Calculated properties

Crystal	Theory	d(Sn-Cl) for the reacting bond of reactant 1 [angstrom]	Mayer bond order (MBO) of the reactive Sn–Cl bond in the first reactant	Hirshfeld partial charge on the Sn atom of the first reactant [e]	Bond distance d(H–I) (reactant 2, reacting bond) [angstrom]	Mayer bond order (MBO) of the reactive H–I bond in the second reactant
gas-phase reaction SnClI$_3$ + HI → SnI$_4$ + HCl	ωB97X-D3(BJ)	2.30	1.02	0.35	1.61	0.99